Calculated properties

| compound | symmetry | method | result |
|---|---|---|---|
| tetragonal Bi2In9Zn | P4/mmm | DFT-r2SCAN | states at the Fermi level per eV per atom of its element (Zn 3d) 0.008; states at the Fermi level per eV per atom of its element (In 5s) 0.13; states at the Fermi level per eV per atom of its element (In 5p) 0.29; states at the Fermi level per eV per atom of its element (Bi 6s) 0.034; states at the Fermi level per eV per atom of its element (Bi 6p) 0.62 |
| tetragonal AgGa2Te4 | P-42m | r²SCAN+rVV10 | states at the Fermi level per eV per atom of its element (Ag 4d) 0.19; states at the Fermi level per eV per atom of its element (Ga 4s) 0.007; states at the Fermi level per eV per atom of its element (Ga 4p) 0.035; states at the Fermi level per eV per atom of its element (Te 5s) 0.008; states at the Fermi level per eV per atom of its element (Te 5p) 0.66 |
| orthorhombic BiLa4Se3 | Pmmm | r²SCAN+rVV10 | states at the Fermi level per eV per atom of its element (La 5d) 0.79; states at the Fermi level per eV per atom of its element (La 4f) 0.19; states at the Fermi level per eV per atom of its element (Bi 6s) 0.004; states at the Fermi level per eV per atom of its element (Bi 6p) 0.12; states at the Fermi level per eV per atom of its element (Se 4p) 0.058 |
| Nb2CrRh9 | P4/mmm | DFT-r2SCAN | states at the Fermi level per eV per atom of its element (Nb 4d) 0.38; states at the Fermi level per eV per atom of its element (Cr 3d) 1.16; states at the Fermi level per eV per atom of its element (Rh 4d) 0.61 |
| BaCu2Sb2 | P4/nmm | DFT-r2SCAN | states at the Fermi level per eV per atom of its element (Ba 5d) 0.17; states at the Fermi level per eV per atom of its element (Cu 3d) 0.15; states at the Fermi level per eV per atom of its element (Sb 5s) 0.032; states at the Fermi level per eV per atom of its element (Sb 5p) 0.47 |
| Sr2CoO4 | C2/m | r²SCAN+U | states at the Fermi level per eV per atom of its element (Sr 4d) 0.004; states at the Fermi level per eV per atom of its element (Co 3d) 0.070; states at the Fermi level per eV per atom of its element (O 2p) 0.060 |
| monoclinic Ba2CeK3O6 | C2/m | DFT-r2SCAN | states at the Fermi level per eV per atom of its element (Ba 5d) 0.074; states at the Fermi level per eV per atom of its element (Ce 5d) 0.028; states at the Fermi level per eV per atom of its element (Ce 4f) 0.45; states at the Fermi level per eV per atom of its element (O 2p) 1.55 |
| orthorhombic AgAuN2Zr4 | Amm2 | DFT-r2SCAN | states at the Fermi level per eV per atom of its element (Zr 4d) 0.42; states at the Fermi level per eV per atom of its element (Ag 4d) 0.034; states at the Fermi level per eV per atom of its element (Au 5d) 0.050; states at the Fermi level per eV per atom of its element (N 2p) 0.050 |
| tetragonal InNi5Si | P4/mmm | DFT-r2SCAN | states at the Fermi level per eV per atom of its element (Ni 3d) 0.80; states at the Fermi level per eV per atom of its element (In 5s) 0.096; states at the Fermi level per eV per atom of its element (In 5p) 0.13; states at the Fermi level per eV per atom of its element (Si 3p) 0.31 |
| Rh2AuZn3 | Cmmm | DFT-r2SCAN | states at the Fermi level per eV per atom of its element (Rh 4d) 0.27; states at the Fermi level per eV per atom of its element (Au 5d) 0.022; states at the Fermi level per eV per atom of its element (Zn 3d) 0.008 |
| orthorhombic AgBPt2 | Cmcm | DFT-r2SCAN | states at the Fermi level per eV per atom of its element (Pt 5d) 0.17; states at the Fermi level per eV per atom of its element (Ag 4d) 0.050; states at the Fermi level per eV per atom of its element (B 2p) 0.18 |
| hexagonal AsLaNi | P63/mmc | DFT-r2SCAN | states at the Fermi level per eV per atom of its element (La 5d) 0.43; states at the Fermi level per eV per atom of its element (La 4f) 0.041; states at the Fermi level per eV per atom of its element (Ni 3d) 0.23; states at the Fermi level per eV per atom of its element (As 4s) 0.003; states at the Fermi level per eV per atom of its element (As 4p) 0.13 |
| monoclinic NiS2Se3Y6 | C2/m | DFT-r2SCAN | states at the Fermi level per eV per atom of its element (Y 4d) 0.43; states at the Fermi level per eV per atom of its element (Ni 3d) 0.16; states at the Fermi level per eV per atom of its element (Se 4p) 0.064; states at the Fermi level per eV per atom of its element (S 3p) 0.036 |
| hexagonal Ir3Rh3V2 | P-6m2 | DFT-r2SCAN | states at the Fermi level per eV per atom of its element (V 3d) 0.35; states at the Fermi level per eV per atom of its element (Rh 4d) 0.44; states at the Fermi level per eV per atom of its element (Ir 5d) 0.36 |
| tetragonal PdSb2Tb | P4/nmm | DFT-r2SCAN | states at the Fermi level per eV per atom of its element (Tb 5d) 0.58; states at the Fermi level per eV per atom of its element (Pd 4d) 0.43; states at the Fermi level per eV per atom of its element (Sb 5s) 0.033; states at the Fermi level per eV per atom of its element (Sb 5p) 0.51 |
| orthorhombic Pd6Y5 | Cmmm | DFT-r2SCAN | states at the Fermi level per eV per atom of its element (Y 4d) 0.76; states at the Fermi level per eV per atom of its element (Pd 4d) 0.16 |